Simulation summary

Calculations on a free-standing (011) film of 8 cation layers cut from polar orthorhombic (Pca21) HfO2 (polar axis c, with 1 × (NH2⁻ added on the positive face and H⁺ added on the negative face) per 37 Å² cell) with r²SCAN+rVV10 (remark: not checked against measurements; the bare film is only metastable; sensitive to the arrangement of H) yield an ionization potential change ΔI compared with the bare slab (bulk valence band top to vacuum level, both faces averaged) of 0.32 eV.

With RPBE//rev-vdW-DF2, we obtain for the reaction SiH₂Cl₂* → SiHCl₂* + H* on Si-terminated PtSi(011) (axes b < a < c) precovered with 17.7 Pt per nm² (1.58 nm² cell) (remark: an adsorbed state may be short-lived) a reverse activation energy relative to the separately adsorbed products of 1.28 eV.

With r²SCAN ΔSCF, we obtain for an O atom (neighbours Zn at 1.97 Å (which has 4 O), Zn at 1.98 Å (4 O), Zn at 2.02 Å (4 O), In at 2.16 Å (6 O)) in amorphous indium-zinc oxide (1:2 In:Zn) (defect-free, quenched sample 3) (remark: not checked against measurements; a learned potential made the glass) a ΔBE(O 1s) relative to the O mean in the defect-free film of -0.09 eV.

Calculations on the reaction WO2Cl2(g) + 3/2 N2H4(g) → W(s) + 3/2 N2(g) + 2 HCl(g) + 2 H2O(g) with ωB97M(2) with measured sublimation enthalpies (remark: the same calculation in ωB97M-V missed its lab check) yield a reaction enthalpy at 298 K of -0.62 eV.

With DFT-HSE06, we obtain for an N vacancy near the interface of Si3N4 on GaN(1-100) (3.4 Å into the GaN from interface 2, at a site bonded to 4 Ga) (remark: one site in one model; this method missed its lab check) a Fermi level position above the GaN VBM where the stable charge state changes between +1 and 0 of 2.85 eV, a (+1/0) charge transition level below the CBM of GaN of 0.36 eV, a (+1/0) charge transition level above the a-Si₃N₄ VBM of 1.86 eV, a CTL (+1/0) depth below the a-Si₃N₄ CBM of 2.58 eV, a Fermi level position above the GaN VBM where the stable charge state changes between 0 and -1 of 2.96 eV and a (0/-1) charge transition level below the CBM of GaN of 0.25 eV.

With DFT-PBEsol, we obtain for (Nb, N)-codoped ZrO₂ in the antipolar Pbca structure (6.25% cation and 3.12% anion substitution, respectively) (stress-free, one quasi-random Zr30Nb2O62N2 cell) (remark: not checked against measurements) an energy difference from the polar Pca2_1 phase, E − E(Pca2_1) of -6.9 meV per formula unit.

With optB88-vdW//rev-vdW-DF2, we obtain for CH3O adsorbed on Rh(211) precovered with 1.7 (MeCp) per nm² (1.78 nm² cell) (remark: the same calculation in rev-vdW-DF2 missed its lab check on clean surfaces; the layer has a lower arrangement that the search missed) a formation energy taking CH₄(g), H₂O(g) and H₂(g) as reference states of 0.38 eV.

With DFT-HSE06, we obtain for the B-N pair (B_{Si}–N_{O}) in low quartz (SiO₂) (in its lowest form at each charge) (remark: the spin is unsure; not checked against measurements) a relaxation volume in charge state 0 of -8.2 Å3.

With DFT-r2SCAN, we obtain for silver impurity at the CSL Σ5 (310)[001] symmetric tilt boundary in fcc iridium (one solute atom per 0.94 nm²) (remark: not checked against measurements) an E(solute at its as-cleaved free-surface site) − E(solute on a substitutional site in bulk Ir) of -1.61 eV.

With binary-encounter-Bethe (BEB) theory on G0W0 levels//ωB97X-D3(BJ), we obtain for gaseous PEt3 (name: triethylphosphine) (remark: this method missed its lab check) a maximum of the total ionization cross section σ_ion(E) for electron collisions of 22.5 Å².

With r²SCAN+rVV10, we obtain for the reaction Ga* + 3 HCl(g) + 2 THF(g) → Ga vacancy holding 3 H + GaCl3(THF)2(g) at a top Ga atom (originally bonded to 3 O) on bare β-Ga2O3(010) (1.37 nm² cell) (remark: not checked against measurements; the surface is metastable, as it has a lower form) an overall reaction energy per atom removed of -5.76 eV.

With DD-RSH-CAM, we obtain for Ca on Al's site in alpha-AlF3 (R-3c) (remark: the carriers may be the host's own; a charge may not be stable; a further charge may be stable; this method missed its lab check) an upper limit of the stable charge-state range of 1 e.